Calculated properties

| compound | case | functional | remark | calculated minimum direct band gap [eV] |
|---|---|---|---|---|
| InS | sheet, two layers, turned 180°, S over In | DFT (LDA) | - | 1.283 |
| Ge2S5Sb2 | atomically thin sheet, two monolayers stacked with a 180° twist, sulfur above deeper-lying sulfur | GLLB-SC | - | 0.946 |
| MoSeTe | atomically thin sheet, bilayer, parallel stacking, Te over Se | HSE06@PBE | - | 1.415 |
| gallium(II) sulfide (GaS) | atomically thin sheet, bilayer, 180° twist, S above a hollow site | HSE06@PBE | - | 3.189 |
| GaInSe2 | atomically thin sheet, two monolayers stacked with a 180° twist, selenium above selenium | PBE0@PBE | - | 2.621 |
| molybdenum disulfide (MoS2) | atomically thin sheet, parallel-stacked bilayer with S in the hollow position | optB86b-vdW | - | 1.705 |
| SbBiSeTe2 | sheet, two layers, turned 180°, Te over Se | DFT-HSE06 | - | 0.809 |
| indium monoselenide (InSe) | atomically thin sheet | DFT (LDA) | - | 1.546 |
| AsBrCd2 | atomically thin sheet, two monolayers stacked with a 180° twist, cadmium above cadmium | DFT-HSE06 | - | 0.260 |
| PtSeTe | atomically thin sheet, bilayer, parallel stacking, Te over Se | PBE+D3(BJ) | - | 0.612 |
| tungsten disulfide (WS2) | atomically thin sheet | LAK | - | 2.137 |
| InSbSeTe2 | atomically thin sheet, bilayer, 180° twist, Te on top of Se | HSE06@PBE | - | 0.882 |
| BiGe2SbSe5 | atomically thin sheet, two monolayers stacked with a 180° twist, selenium above deeper-lying selenium | r2SCAN+rVV10 | - | 0.575 |
| GaTe | sheet, two layers, turned 180°, Te over a hollow | HSEsol | - | 1.793 |
| platinum disulfide (PtS2) | atomically thin sheet, parallel bilayer, S-on-S stacking | DFT-PBE | - | 1.486 |
| SbScSe2Te | atomically thin sheet, bilayer, 180° twist, Te on top of Se | DFT-HSE06 | doubtful: the gap is so narrow that the bands may be crossed or inverted | 0.064 |
| Sb2SeTe2 | atomically thin sheet | LDA (VWN) | - | 0.942 |
| PtSSe | atomically thin sheet | DFT (LDA) | - | 1.561 |
| In2TeSe | sheet, two layers, turned 180°, Se over Te | DFT (LDA) | - | 0.685 |
| InGaS2 | sheet, two layers, turned 180°, S over In | DFT-PBE | - | 1.465 |
| WSSe | sheet, two layers, turned 180°, S over a hollow | PBE+D3(BJ) | - | 1.176 |
| tin disulfide (SnS2) | atomically thin sheet, two monolayers stacked with a 180° twist, sulfur above sulfur | DFT-HSE06 | - | 2.561 |
| magnesium iodide (MgI2) | atomically thin sheet, 2L, θ = 0°, I aligned over a deeper I atom | DFT (LDA) | - | 3.723 |
| Bi2Te2S | sheet, two layers, turned 180°, Te over S | r2SCAN+D3(BJ) | - | 0.990 |
| cadmium bromide (CdBr2) | atomically thin sheet, two monolayers stacked with a 180° twist, bromine above bromine | rev-vdW-DF2 | - | 2.965 |
| Bi2Te3 | sheet, two layers, parallel, Te over a deeper Te | HSEsol | - | 0.871 |
| STeW | atomically thin sheet, bilayer, 180° twist, S on top of Te | HSE06@PBE | doubtful: the smearing may have much effect on the result | 1.123 |
| Bi2S3 | sheet, two layers, parallel, S over a deeper S | HSE06@PBE | - | 1.269 |
| GaInSSe | atomically thin sheet, bilayer, parallel stacking, Se over Ga | GLLB-SC | - | 2.152 |
| BiGeSbTe4 | atomically thin sheet, two monolayers stacked with a 180° twist, tellurium above deeper-lying tellurium | DFT-HSE06 | - | 0.202 |
| gallium selenide (GaSe) | atomically thin sheet, bilayer, 180° twist, Se above a hollow site | PBEsol+D3(BJ) | - | 1.367 |
| SnBiSbTe4 | sheet | rVV10 | - | 0.833 |